First-principles data

AgCu2Sb [F-43m], at 4 GPa by DFT (PBEsol) -> electronic DOS in a window of about ±0.2 eV centered on the Fermi energy 0.327 states/eV per atom, average Fermi velocity 6.252 10⁵ m/s
L12 Pt3Ag [Pm-3m], (110)-plane biaxial strain: +0.5% by DFT (PBEsol) -> electronic DOS in a window of about ±0.2 eV centered on the Fermi energy 0.882 states/eV per atom, ΔE vs. the undeformed cell 0.864 meV/atom, average in-plane stress (σxx + σyy)/2 (tensile > 0) 1.770 GPa
MnNiAgGe [F-43m] by AM05 -> electronic DOS in a window of about ±0.2 eV centered on the Fermi energy 0.457 states/eV per atom, average Fermi velocity 4.768 10⁵ m/s, spin polarization P close to the Fermi level 1.24 %, largest local spin magnetic moment μ_spin 3.606 Bohr magnetons
In3NPAs [P3m1], +4.5% biaxial strain in the (0001) plane, other dimensions held by r2SCAN+D3(BJ) -> electronic DOS in a window of about ±0.2 eV centered on the Fermi energy 0.088 states/eV per atom
Pd2Cu3 [P4/mmm] by DFT (LDA) (remark: doubtful) -> electronic DOS in a window of about ±0.2 eV centered on the Fermi energy 0.400 states/eV per atom
HgPbBi2 [P4/mmm] by LAK -> electronic DOS in a window of about ±0.2 eV centered on the Fermi energy 0.501 states/eV per atom, average Fermi velocity 9.949 10⁵ m/s
CrNbS4 [P-6m2] by DFT (LDA) (remark: doubtful) -> electronic DOS in a window of about ±0.2 eV centered on the Fermi energy 0.456 states/eV per atom
CuZr [Pm-3m], +0.5% uniaxial strain along [110] by DFT (PBE) -> electronic DOS in a window of about ±0.2 eV centered on the Fermi energy 1.331 states/eV per atom, average Fermi velocity 3.040 10⁵ m/s
IrPtO4 [P-3m1], (0001)-plane biaxial strain: -0.8% by DFT (PBEsol) -> electronic DOS in a window of about ±0.2 eV centered on the Fermi energy 0.429 states/eV per atom
Cd3SeTe2 [C2], (001) plane strained biaxially by +3%, remaining dimensions unchanged by DFT (PBEsol) -> electronic DOS in a window of about ±0.2 eV centered on the Fermi energy 0.027 states/eV per atom, average in-plane stress (σxx + σyy)/2 (tensile > 0) 2.701 GPa
LaZn2 [P6/mmm] by PW91 -> electronic DOS in a window of about ±0.2 eV centered on the Fermi energy 0.827 states/eV per atom, average Fermi velocity 4.006 10⁵ m/s
NbMo [Cmmm] by DFT (LDA) -> electronic DOS in a window of about ±0.2 eV centered on the Fermi energy 0.587 states/eV per atom, average Fermi velocity 8.052 10⁵ m/s
fluorite-type CoSi2, (001)-plane biaxial strain: +1.6% by vdW-DF2 -> electronic DOS in a window of about ±0.2 eV centered on the Fermi energy 0.418 states/eV per atom, average Fermi velocity 6.465 10⁵ m/s, ΔE vs. the undeformed cell 3.224 meV/atom, average in-plane stress (σxx + σyy)/2 (tensile > 0) 2.478 GPa
ordered Sn0.25Ge0.75 [P-4m2] by DFT (LDA) -> electronic DOS in a window of about ±0.2 eV centered on the Fermi energy 0.050 states/eV per atom
VCrMo2N4 [P-3m1], (0001) plane strained biaxially by -3.6%, remaining dimensions unchanged by DFT (PBE) (remark: doubtful) -> electronic DOS in a window of about ±0.2 eV centered on the Fermi energy 0.545 states/eV per atom, ΔE vs. the undeformed cell 63.81 meV/atom, average in-plane stress (σxx + σyy)/2 (tensile > 0) -33.09 GPa
Ta2VC3 [Immm], (001)-plane biaxial strain: -1.2% by DFT (PBE) -> electronic DOS in a window of about ±0.2 eV centered on the Fermi energy 0.432 states/eV per atom, ΔE vs. the undeformed cell 6.819 meV/atom, average in-plane stress (σxx + σyy)/2 (tensile > 0) -8.142 GPa
HfTiN [Cmmm] by vdW-DF-cx -> electronic DOS in a window of about ±0.2 eV centered on the Fermi energy 0.460 states/eV per atom
ordered Ga1.5Al0.5NAs [P3m1], 5 GPa by DFT (PBE) -> electronic DOS in a window of about ±0.2 eV centered on the Fermi energy 0.139 states/eV per atom
In2Se [I4/mmm] by PBE+D3(BJ) -> electronic DOS in a window of about ±0.2 eV centered on the Fermi energy 0.168 states/eV per atom, average Fermi velocity 5.308 10⁵ m/s
ordered Zr0.5Ti0.5SSe [Pm], (100)-plane biaxial strain: +1.2% by DFT (PBEsol) (remark: doubtful) -> electronic DOS in a window of about ±0.2 eV centered on the Fermi energy 0.132 states/eV per atom
SrHfP2 [R-3m] by DFT (PBEsol) -> electronic DOS in a window of about ±0.2 eV centered on the Fermi energy 0.155 states/eV per atom, average Fermi velocity 5.939 10⁵ m/s, G_VRH 53.77 GPa, Hill-averaged Young's modulus 132.8 GPa, single-crystal elastic constant C11 148.9 GPa, single-crystal elastic constant C12 39.61 GPa
PtAgCuTa [Pmmm] by DFT (r2SCAN) (remark: doubtful) -> electronic DOS in a window of about ±0.2 eV centered on the Fermi energy 0.665 states/eV per atom, average Fermi velocity 3.825 10⁵ m/s
β-LiAl [Fd-3m] by DFT (PBE) -> electronic DOS in a window of about ±0.2 eV centered on the Fermi energy 0.179 states/eV per atom, average Fermi velocity 5.534 10⁵ m/s
CoAg [P63/mmc] by DFT (PBEsol) -> electronic DOS in a window of about ±0.2 eV centered on the Fermi energy 1.147 states/eV per atom, average Fermi velocity 3.087 10⁵ m/s, spin polarization P close to the Fermi level -74.04 %, largest local spin magnetic moment μ_spin 1.806 Bohr magnetons